r2SCAN run on AuRhCa2N in P4/mmm, no. 123 finished: maximum ρλ over the transport axes = 39.4 ×10⁻¹⁶ Ω m²
r2SCAN+rVV10 run on cadmium sulfide (CdS) in R3m, no. 160 finished: density-of-states mass of conduction electrons = 0.16 mₑ, N_C (300 K) = 1.6e+18 cm^-3, CB1–CB2 separation = 1.45 eV, hole effective mass m_h* = 1.1 mₑ, density-of-states mass m_d* for holes = 2.0 mₑ, VB effective density of states at 300 K = 7.1e+19 cm^-3; vs lab value: CdS (P63mc): hole mass 0.8 m_e (density-of-states)
r2SCAN+rVV10 run on VU2K3Te6 in C2/m, no. 12 finished: calculated energy band gap = 0.22 eV
r2SCAN run on PaSrS3 in Pnma, no. 62 finished: net spin moment = 0.00 Bohr magnetons per atom